Task: estimate the WC result for Zn2AlNO2 (space group No. 36).
Answer: hole conductivity effective mass (directional harmonic mean) 0.984 m₀

Q: What does HSE06 give for Co2AlSn2 (space group No. 164) (+2% equibiaxial strain in (10-10), other strain components zero)?
A: The density of states N(E) averaged over approximately E_F ± 0.2 eV is 0.257 states/eV per atom, the strain energy is 12.59 meV atom⁻¹ and the ⟨σ_∥⟩ (tension positive) is 6.152 GPa.

Task: estimate the HSE06 result for Ba2PtIrSb2 (space group No. 187).
Answer: V/N 29.4 Å³/atom

Task: estimate the HSE06 result for HfZrTi6Mn4 (space group No. 139) (external pressure of 10 GPa) (remark: doubtful: the average over energy may be far from the value at the Fermi level itself, and can even change the other way).
Answer: density of states N(E) averaged over approximately E_F ± 0.4 eV 0.593 states/eV per atom

Task: estimate the PBEsol result for FeCo2S4 (space group No. 12).
Answer: lowest Γ-point phonon frequency excluding acoustic modes (imaginary reported as negative) 133.2 cm⁻¹

Q: What does vdW-DF2 give for K2Cd2STeSe (space group No. 8) (-0.75% isotropic strain within the (001) plane)?
A: The calculated E_gap is 1.24 eV.

Q: What does MACE-MPA-0 (machine-learned potential) give for V7Cr6 (space group R-3m)?
A: The Hill-averaged shear modulus G_H is 62.94 GPa, the aggregate Young's modulus Y (VRH) is 169.3 GPa, the elastic modulus C11 is 278.2 GPa, the elastic modulus C12 is 146.9 GPa, the elastic modulus C13 is 133.2 GPa and the elastic modulus C33 is 260.1 GPa.

Task: estimate the HSE12 result for PuNTe (space group No. 129).
Answer: magnetic moment per atom 1.18 μ_B/atom

Q: What does optB88-vdW give for CBrN (space group No. 59) (+1.6% isotropic strain within the (010) plane)?
A: The calculated min. direct gap is 4.990 eV.

Q: What does HSE06 give for Eu2MgZnAl6 (space group No. 21) (+3% equibiaxial strain in (100), other strain components zero)?
A: The magnetic moment per atom is 1.41 μ_B/atom.

Q: What does PBEsol+DMFT give for TiCo4Ga3 (space group No. 47)?
A: The highest long-lived on-site d-electron moment in the paramagnetic (PM) phase is 0.268 Bohr magnetons, the maximum instantaneous local moment of a d shell is 1.588 Bohr magnetons and the effective mass enhancement is 1.442.

Q: What does GAM give for CaTl2MoWO8 (space group No. 160) (remark: doubtful: it includes the strain energy of another functional's geometry)?
A: The E_f is -1.80 eV/atom.